DFT results

According to HSE06@PBE, the (0001) surface of alpha-quartz BeF2 (P3121) (5.2 Å film) has an electron affinity of 1.91 eV.
At the r2SCAN+D4 level, a two-dimensional (2D) nanosheet of α-MgCl2 (2 layers) shows an electron affinity of 1.76 eV.
According to GGA-PBEsol, the (11-20) surface of MgCdZn2S4 (P3m1) (7.8 Å film) has an electron affinity of 3.72 eV.
At the WC level, GaAl2P3(100) surface (Imm2) (3.9 Å film) shows an electron affinity of 3.81 eV.
According to DFT-LDA, K4NaCl5(010) surface (Immm) (6.2 Å film) has an electron affinity of 1.66 eV.
According to r2SCAN+D3(BJ), a two-dimensional (2D) nanosheet of GeS2 (P4_2/nmc) (3 layers) has an electron affinity of 4.28 eV.
At the r2SCAN+rVV10 level, B1 MgS(001) surface (10.4 Å film) shows an electron affinity of 2.37 eV.
At the LAK level, a two-dimensional (2D) nanosheet of Sn2Pt2S4TeSe3 (remark: doubtful) shows an electron affinity of 4.73 eV.